Simulation summary

At the DFT-PBEsol level, A-La2O3 (uniaxially strained by +3% along [11-20], zero transverse strain) shows an average nearest-neighbor distance ⟨d_NN⟩ of 2.437 Å, a shortest center-to-vertex distance in the La coordination polyhedron of 2.376 Å and a maximum first-shell La–neighbour separation r_max of 2.755 Å.

According to DFT-PBE, La2NiO4 in Fmmm (+1.5% shear strain between [110] and [001]) has an average nearest-neighbor distance ⟨d_NN⟩ of 2.138 Å, a shortest center-to-vertex distance in the La coordination polyhedron of 2.333 Å and a maximum first-shell La–neighbour separation r_max of 2.817 Å.

According to DFT-PBEsol, monoclinic LuTaO4 in P2/c (at the lattice parameters of GdTaO4) has an average nearest-neighbor distance ⟨d_NN⟩ of 1.993 Å and an average nearest-neighbor distance at the 8-coordinate Lu site of 2.395 Å.

At the DFT-PBE level, tetragonal W3MoO12 in P4 (uniaxially strained by -3% along [001], zero transverse strain) shows an average nearest-neighbor distance ⟨d_NN⟩ of 1.837 Å, a shortest center-to-vertex distance in the Mo coordination polyhedron of 1.740 Å and a maximum first-shell Mo–neighbour separation r_max of 1.907 Å.

At the DFT-PBEsol level, HfTi2Nb3C5N in Cm (+4.5% shear strain between [001] and [010]) shows an average nearest-neighbor distance ⟨d_NN⟩ of 2.144 Å, a shortest center-to-vertex distance in the N coordination polyhedron of 2.116 Å and a maximum first-shell N–neighbour separation r_max of 2.352 Å.

At the DFT-PBE level, rhombohedral Ga2LuAlO6 in R3 (uniaxially strained by +2% along [0001], zero transverse strain) shows an average nearest-neighbor distance ⟨d_NN⟩ of 1.966 Å, a shortest center-to-vertex distance in the Lu coordination polyhedron of 2.158 Å and a maximum first-shell Lu–neighbour separation r_max of 2.342 Å.

According to DFT-PBE, Al3P2As in P3m1 (+2.4% biaxial strain in the (0001) plane, other dimensions held) has an average nearest-neighbor distance ⟨d_NN⟩ of 2.425 Å, a shortest center-to-vertex distance in the As coordination polyhedron of 2.485 Å and a maximum first-shell As–neighbour separation r_max of 2.497 Å.

According to DFT-PBEsol, a two-dimensional crystal of NbSeI2 (in-plane ε_xx = ε_yy = -1.2%) has an average nearest-neighbor distance ⟨d_NN⟩ of 2.555 Å, a vertical distance between the top and bottom atoms of 4.508 Å, a shortest center-to-vertex distance in the Se coordination polyhedron of 2.296 Å and a maximum first-shell Se–neighbour separation r_max of 2.296 Å.

According to PBE+D3(BJ), monoclinic HfSn3S5Se3 in Pm (at the lattice parameters of TiSn3S5Se3) has an average nearest-neighbor distance ⟨d_NN⟩ of 2.591 Å and an average nearest-neighbor distance at the 6-coordinate Hf site of 2.569 Å.

According to DFT-PBEsol, trigonal TiSiC2 in P3m1 (at the lattice parameters of ZrSiC2) has an average nearest-neighbor distance ⟨d_NN⟩ of 2.012 Å and an average nearest-neighbor distance at the 4-coordinate Ti site of 2.088 Å.

According to DFT-r2SCAN, ThCoGa4 in Cmcm (-4.5% uniaxial strain along [001], other dimensions held) has an average nearest-neighbor distance ⟨d_NN⟩ of 2.516 Å, a shortest center-to-vertex distance in the Ga coordination polyhedron of 2.290 Å and a maximum first-shell Ga–neighbour separation r_max of 3.156 Å.

According to DFT-PBEsol, a two-dimensional crystal of GaTe has an average nearest-neighbor distance ⟨d_NN⟩ of 2.546 Å, a vertical distance between the top and bottom atoms of 4.979 Å, a cell length a of 4.049 Å and an average nearest-neighbor distance at the 3-coordinate Te site of 2.663 Å.

According to DFT (LDA), rhombohedral Pb4Sn3Se7 in R-3m ((0001) plane strained biaxially by +2%, remaining dimensions unchanged) has an average nearest-neighbor distance ⟨d_NN⟩ of 3.017 Å, a shortest center-to-vertex distance in the Se coordination polyhedron of 2.995 Å and a maximum first-shell Se–neighbour separation r_max of 3.058 Å.

At the DFT-PBE level, rhombohedral CdAl2GeO6 in R3 (+2.25% [1-100]/[11-20] shear strain) shows an average nearest-neighbor distance ⟨d_NN⟩ of 1.916 Å, a shortest center-to-vertex distance in the Ge coordination polyhedron of 1.893 Å and a maximum first-shell Ge–neighbour separation r_max of 2.033 Å.

At the DFT-PBE level, tetragonal NbCo2Al in P4/mmm (at the lattice parameters of MoCo2Al) shows an average nearest-neighbor distance ⟨d_NN⟩ of 2.487 Å and an average nearest-neighbor distance at the 12-coordinate Nb site of 2.671 Å.

According to DFT-r2SCAN, Ag2ZnSiH8 in P3m1 (on the lattice of Ag2ZnGeH8) has an average nearest-neighbor distance ⟨d_NN⟩ of 1.603 Å and an average nearest-neighbor distance at the 4-coordinate Si site of 1.496 Å.